Computed values

Within PBE, B3PAsSb (space group P3m1) is found to have a lowest optical phonon frequency at Γ (imaginary shown as negative) of 102.7 1/cm.